First-principles data

Q: What does HSE06 give for a neutral Hf interstitial in Hf5Co2Au in I4/mcm (32-atom cell)?
A: The mean density of states in a window of roughly ±0.4 eV centred on E$_F$ is 0.623 states/eV per atom.

Task: estimate the HSE12s result for a neutral gallium vacancy (VGa) (5-fold site) in Ga$_9$Ag$_3$Sr in P$\bar{1}$, #2 (26 atoms per supercell) (remark: doubtful: a label or description may not fit the structure that was computed).
Answer: mean density of states in a window of roughly ±0.4 eV centred on E$_F$ 0.281 states/eV per atom

Task: estimate the GGA-PBEsol result for GaAuZr$_4$ in P4/mcc, #124.
Answer: mean density of states in a window of roughly ±0.4 eV centred on E$_F$ 1.177 states/eV per atom, VRH shear modulus G 38.29 GPa, Young's modulus (Voigt–Reuss–Hill average) 104.2 GPa, elastic constant C$_{11}$ 167.3 GPa, elastic constant C$_{12}$ 113.3 GPa and elastic constant C$_{13}$ 94.65 GPa

Q: What does MGGAC give for ZrMoSeTe3 in P3m1?
A: The mean density of states in a window of roughly ±0.4 eV centred on E$_F$ is 0.292 states/eV per atom.